At the r2SCAN+rVV10, harmonic level, IrKTe₂ in R-3m (element: Te) shows a square root of the one-axis MSD of tellurium atoms at 298 K from vdW-corrected r²SCAN of 0.087 Å.